Simulation summary

compound	space group	case	theory	result	experiment
Bi1 Li2 Nb1 O6 (11-20) surface	R-3, No. 148	10.5 Å thick	HSE06@PBE	ionization energy 8.4 eV	-
ε-FeSi-type nickel monosilicide	-	neutral nickel vacancy (VNi), 32-atom cell, Si-rich growth conditions	PET-MAD-S 1.6 (machine-learned potential)	formation energy 0.2 eV	-
LiTi3S6	P-3m1	Cl substituting for S (site 2 of 3), 1 in 18	GFN1-xTB (tight binding)	electronic DOS in a window of about ±0.4 eV centered on the Fermi energy 0.822 states/eV per atom	-
Hf1 N2 Nb1	P-6m2, No. 187	tungsten replacing niobium (WNb), 11.1% W doping	DFT (PBE)	electronic DOS in a window of about ±0.4 eV centered on the Fermi energy 0.357 states/eV per atom	-
Cu2WS4	-	As substituting for S in a sheet, 25% As	DFT (r2SCAN)	a-axis lattice constant 5.468 Å; thickness t measured between outermost atomic centres 2.615 Å; doped-site bond distance d_avg, averaged over the 3 nearest neighbours 2.395 Å; relative change in area per atom 1.700 %	-
hexagonal diamond silicon	-	neutral silicon vacancy (VSi), 36-atom cell, chemical potentials of the pure elements	modified Tersoff (force field)	formation energy 2.8 eV	Si (Fd-3m): vacancy formation energy = 3.6 eV (error 0.2 eV)
CdI2-type tin diselenide	-	2D sheet, 2-layer-thick film	HSE06@PBE	calculated bandgap energy 1.2 eV	bulk SnSe2 (CdI2 type, P-3m1): band gap = 1.03 eV (single crystal, 77 K, indirect, forbidden transitions, phonon energy ignored, optical absorption edge)
Au1 Pd1	R-3m, No. 166	platinum replacing gold (PtAu), +1% biaxial strain in the (0001) plane (cubic {111}), 6.25% Pt substitution	DFT (PBEsol)	a-axis lattice constant 2.846 Å; c 13.55 Å; doped-site bond distance d_avg, averaged over the 12 nearest neighbours 2.803 Å; volumetric strain based on volume per atom -0.202 %	-